DFT results

| crystal | space group | case | theory | V/N [Å³ per atom] |
|---|---|---|---|---|
| Ba₂RuFeO₆ | Fm-3m, #225 | -0.75% [111] uniaxial strain | r2SCAN | 13 |
| K₄AuI₂Cl | P-1, #2 | - | r2SCAN | 40 |
| MgCu2SiSSe3 | Cm | Cm order with 67% unlike pairs | r2SCAN+D4 | 21 |
| ZrSeTe | C2, #5 | - | r2SCAN+D3(BJ) | 29 |
| Pr₂CrGa₂ | C2/m, #12 | - | PBE | 24 |
| Pt₅Au₃ | R-3m, #166 | - | PBEsol | 16 |
| TaPt2Se3Te3 | Cm | - | HSE06+D3(BJ) | 23 |
| MoCu₅ | P-62m, #189 | - | PBEsol | 12 |
| MoFeGaC | P-3m1 | - | PBEsol | 12 |
| Mg₂Hf₂Pt₄SbAs₃ | C2, #5 | -2.4% (001) biaxial strain | r2SCAN | 19 |
| Co₄Pd₅Ni | P2/m, #10 | - | EAM (force field) | 13 |
| MgCd₃ZnS₃Se₂ | P1, #1 | P1 site ordering, fraction of unlike pairs = 47% | r2SCAN | 25 |